Within DFT-PBEsol, CeCoSb2 (P4/nmm) (spins parallel) is found to have a maximum site-projected spin moment of 1.005 μB, a density of states N(E) averaged over approximately EF ± 0.4 eV of 1.693 states/eV per atom and an electron spin polarization in an energy window around EF of -17.49 %.

Within revPBE0, EuI3O9 (P21/c) is found to have a maximum site-projected spin moment of 5.887 μB.

Ba2VInAl2S8 (P-42m) (on the lattice of Sr2VInAl2S8) was studied in r²SCAN+rVV10, where its maximum site-projected spin moment equals 1.764 μB.

MnHgF2 (C2/m) (+1% biaxial strain in the (001) plane) was studied in DFT-r2SCAN, where its maximum site-projected spin moment equals 4.613 μB.

BeMn4Se3Te2 (Imm2) was studied in DFT-r2SCAN (remark: not the ground state), where its maximum site-projected spin moment equals 4.492 μB.

CuSiF6 (P-31c) was studied in MN12-SX, where its maximum site-projected spin moment equals 0.909 μB.

VNbTaO6 (P42nm) (spins ferromagnetic) was studied in DFT-HSE06, where its maximum site-projected spin moment equals 2.476 μB.

Within DFT-PBEsol, MgCo3V4O12 (Im-3) is found to have a maximum site-projected spin moment of 1.320 μB.

Within DFT-PBEsol, Mn2GeSe4 (I-42m) (-2.4% uniaxial strain along [001], other dimensions held) is found to have a maximum site-projected spin moment of 3.846 μB, a magnetocrystalline anisotropy energy (MAE, easy axis positive) of -0.106 meV per atom, a volumetric magnetocrystalline anisotropy Kmc (positive for easy axis, negative for easy plane) of -0.729 MJ/m³, an orbital magnetic moment of the most magnetic element of 0.017 μB and an energy difference ΔE with respect to the unstrained lattice of 2.914 meV per atom.

Within DFT-HSE06, Mg2Sc3MnS8 (R-3m) (at 3 GPa) is found to have a maximum site-projected spin moment of 4.006 μB.

TiV3O8 (Pm) was studied in DFT-r2SCAN, where its maximum site-projected spin moment equals 1.082 μB.

Ag2CrS2F (P-3m1) (spins up-up-down-down) was studied in DFT-HSE06, where its maximum site-projected spin moment equals 2.974 μB and its total energy with respect to the solution started from parallel spins equals 31.33 meV per Cr atom.